{"formula": "bare Mo(110)", "case": "surface Mo atom (bonded to 10 Mo, and to Si of the adsorbate; 0.1 Å above the adsorbate-free surface's top heavy atom; one of 2 alike) beside reacted SiH2I2 (split into Si (on Mo), 2 × H (on Mo) and 2 × I (on Mo)), coverage 0.89 per nm²", "xc": "r²SCAN on r²SCAN+rVV10 geometries", "remark": "other products may be lower", "Bader charge of Mo (ground state) [e]": 0.14, "Bader charge of Mo (with the core hole, counting its charge) [e]": -0.30}
{"formula": "Mn–As pair (neutral atoms, isolated)", "case": "lowest state found, impact parameter b = 0, vs. Ecm", "xc": "scalar-relativistic r²SCAN", "remark": "not checked against measurements", "distance of closest approach (at 1 eV) [Å]": 1.759, "distance of closest approach (at 3 eV) [Å]": 1.664, "distance of closest approach (at 10 eV) [Å]": 1.486, "distance of closest approach (at 30 eV) [Å]": 1.267, "distance of closest approach (at 100 eV) [Å]": 1.007, "distance of closest approach (at 300 eV) [Å]": 0.779}